DFT results

Crystal & Space group & System & Functional & Calculated E_gap [eV] \\
\hline
NbCoRu & Ama2 & no spin & DFT-r2SCAN & 0.00 \\
Y2BeC2 & I4/mmm & - & r2SCAN+rVV10 & 0.00 \\
orthorhombic Tl3F5 & Pnma & - & DFT-HSE06 & 3.08 \\
La2Ir2Si & C2/c & - & DFT-r2SCAN & 0.00 \\
orthorhombic CuBaO2 & Cmcm & - & DFT-r2SCAN & 1.18 \\
trigonal Zn2Ag2Ca3P4 & P-3m1 & - & DFT-HSE06 & 0.09 \\
tau-boride Ni21Nb2B6 & - & spin-restricted & DFT-r2SCAN & 0.00 \\
orthorhombic V2MnO5 & Cmcm & - & DFT-HSE06 & 2.34 \\